DFT results

When the etch step *AlF + *NH + HF(g) + H2O(g) → *AlF-F + *NH-H + H2O(g) (HF splitting its H-F bond over AlF and NH, with H2O as the proton's relay) on AlN(10-10), with one F on each top Al and one H on each top N (0.93 nm² cell) is calculated with RPBE//r²SCAN+rVV10 (remark: not checked against measurements), the barrier height ΔE‡ above the adsorbed pre-reaction complex is 1.97 eV, the ETS (relative to separated reactants) is 1.45 eV, the activation energy Ea of the reverse reaction from an intermediate is 0.29 eV and the overall activation energy (maximum energy rise from any state to any later state, desorption included) is 2.03 eV. When the reaction SiMe3(NMe2) → SiMe3* + NMe2* (dissociative adsorption) on clean monoclinic ZrO2(-111) (1.33 nm² cell) is calculated with ωB97M-V//r²SCAN+rVV10 (remark: r2SCAN+rVV10 missed its lab check on barriers; a lower path may exist), the ΔE‡ (from the adsorbed state) is 0.98 eV, the TS energy vs. separated reactants is -0.48 eV, the reverse activation barrier Ea(rev) is 0.58 eV and the overall kinetic barrier (largest cumulative energy climb between any state and a later one) is 0.98 eV. When the reaction TaCl5 → TaCl4* + Cl* on bare Ru(0001) (1.01 nm² cell) is calculated with RPBE//r²SCAN+rVV10 (remark: r2SCAN+rVV10 missed its lab check on barriers), the barrier height measured from the adsorbed state is 0.11 eV and the apparent activation energy relative to the separated reactants is -1.14 eV. When the reaction C2H2N3* + H* → triazole at a full inhibitor layer of 1,2,4-triazole (bound by triazole + OH* → C2H2N3* + H2O; 3.4 per nm²) on amorphous SiO2 with 4.1 OH per nm² (1.45 nm² cell) is calculated with optB88-vdW//r²SCAN+rVV10 (remark: r2SCAN+rVV10 missed its lab check on layers' densities and losses; a lower path may exist; one patch of a glass that a learned potential made; the products lie above the transition state; the slab has a lower form), the activation energy Ea is 0.98 eV. When the reaction Cl* + H* → HCl(g) (recombinative desorption) at the two atoms of one dimer (Ge-Cl and Ge-H) on otherwise bare Si(001)-2×1 with a single-atomic-layer Ge termination (2.36 nm² cell) is calculated with r²SCAN+rVV10 (remark: this method missed its lab check on barriers), the barrier height is 1.65 eV, the reverse barrier from the adsorbed products is 0.03 eV and the overall activation energy, largest rise from any state to a later one, with desorption included is 1.96 eV. When the reaction As (adatom) + P (top layer) → As (top layer) + P (adatom) (an adatom's exchange into the top layer) on bare GaP(110) (1.25 nm² cell) is calculated with r²SCAN+rVV10 (remark: not checked against measurements; a lower path may exist), the barrier height is 1.15 eV and the reverse activation barrier Ea(rev) is 0.71 eV. When the reaction Cl* + H* → HCl(g) (recombinative desorption) at neighbouring atoms of two dimers in one row (Si-Cl and Si-H) on otherwise clean Si(001)-(2×1) with one subsurface P atom directly below the reaction site (2.36 nm² cell) is calculated with r²SCAN+rVV10 (remark: this method missed its lab check on barriers; no saddle was found), the barrier height is 2.93 eV. We ran HSE06-D3(BJ)//r²SCAN+rVV10 on the reaction O-H* + Si2Cl6 → O-Si(SiCl3)Cl2* + HCl (first ligand exchange; SiCl3 = trichlorosilyl) on hydroxylated (0001) surface of α-Al2O3 with a bridging OH density of 15.3 nm⁻² (1.37 nm² cell) (remark: r2SCAN+rVV10 missed its lab check on barriers; a more strongly bound state lies off this path) and found that its ΔE‡ (from the adsorbed state) is 0.78 eV and its overall activation energy, largest rise from any state to a later one, with desorption included is 0.78 eV. We ran HSE06-D3(BJ)//r²SCAN+rVV10 on the reaction H2(g) + CH3* → H* + CH4(g) (exchange with a surface group; the molecule's H atom bonds to the surface group's C atom, and the rest of the molecule stays on the surface) at a surface Ga atom on otherwise clean GaP(001) with the (2×4) mixed-dimer reconstruction (a neighbouring P bears H, 2.36 nm² cell) (remark: not checked against measurements) and found that its ΔE‡ (from the adsorbed state) is 1.77 eV, its TS energy vs. separated reactants is 1.69 eV, its reverse barrier from the adsorbed products is 2.25 eV and its overall activation energy, largest rise from any state to a later one, with desorption included is 1.77 eV. We ran HSE06-D3(BJ)//r²SCAN+rVV10 on the ligand transfer F* + SiCl4 → Cl* + SiFCl3, which hands Cl to a top Al atom (originally bonded to 6 F; already with 1 Cl in place of as many F) on α-AlF3(01-12), six-coordinated site (1.92 nm² cell) (remark: r2SCAN+rVV10 missed its lab check on barriers) and found that its barrier height measured from the adsorbed state is 1.85 eV, its ETS relative to the separated reactants is 1.25 eV and its reverse barrier from the adsorbed products is 0.85 eV. We ran rev-vdW-DF2//r²SCAN+rVV10 on the reaction Mo(C6H6)2 → C12H11Mo* + H* (by C-H scission) at a full inhibitor layer of (dimethylamino)trimethylsilane (bound by SiMe3(NMe2) → SiC5H14N* + ½ H2; 2.0 per nm²) on bare Mo(110) (1.54 nm² cell) (remark: not checked against measurements; an unconfirmed saddle; the inhibitors move aside, over an unknown barrier) and found that its barrier height measured from the adsorbed state is 1.16 eV. When the reaction HexSH → SH* + C6H13* (HexSH = hexanethiol) on clean TiN(100) (1.16 nm² cell) is calculated with optB88-vdW//r²SCAN+rVV10 (remark: r2SCAN+rVV10 missed its lab check on barriers; crowded by its periodic images), the barrier height measured from the adsorbed state is 1.00 eV and the apparent activation energy relative to the separated reactants is -0.32 eV. We ran RPBE//r²SCAN+rVV10 on the reaction Ge2H6(g) + H* → GeH3* + GeH4(g) (exchange with a surface group; the molecule's Ge atom gives one of its own H atoms to the leaving group, and takes the surface's) at a surface Si atom on Si(001)-(2×1):H at an in-plane strain of −1.5% (2.29 nm² cell) (remark: not checked against measurements) and found that its ΔE‡ (from the adsorbed state) is 1.40 eV, its TS energy vs. separated reactants is 1.80 eV, its reverse barrier from the adsorbed products is 1.63 eV and its overall activation energy, largest rise from any state to a later one, with desorption included is 1.80 eV. When the etch step (*N)SiF3 + H2O(g) → *NH + SiF3(OH)(g) (H2O breaking the last Si-N back bond; once the site has reacted with 2 HF) on OH/NH-terminated β-Si3N4(0001) (6.0 OH/nm², 6.0 NH/nm²) (1.50 nm² cell) is calculated with HSE06-D3(BJ)//r²SCAN+rVV10 (remark: r2SCAN+rVV10 missed its lab check on barriers; the surface is metastable, as it has a lower form), the barrier height ΔE‡ above the adsorbed pre-reaction complex is 1.55 eV, the ETS (relative to separated reactants) is 0.99 eV and the reverse barrier from the adsorbed products is 2.09 eV. When the reaction Hf(NEtMe)4 → HfC12H32N4(H)* (in which the surface's O-H bond parts, with what it took from the surface in brackets; Hf(NEtMe)4 = tetrakis(ethylmethylamido)hafnium) at a full inhibitor layer of acetylacetone (enol) (bound by Hacac + OH* → C5H7O2* + H2O; 3.3 per nm²), less one molecule per cell, on amorphous HfO2 with 6.7 OH/nm² (1.19 nm² cell) is calculated with ωB97M-V//r²SCAN+rVV10 (remark: not checked against measurements; crowded by its periodic images; one patch of a glass that a learned potential made), the barrier height measured from the adsorbed state is 1.15 eV. We ran HSE06-D3(BJ)//r²SCAN+rVV10 on the reaction SiH3(g) + Cl* → SiH3Cl(g) (abstraction by a radical) at a surface Ge atom on Cl-covered Ge(111) (1.25 nm² cell) (remark: r2SCAN+rVV10 missed its lab check on barriers) and found that its ΔE‡ (from the adsorbed state) is 0.14 eV and its TS energy vs. separated reactants is -0.05 eV.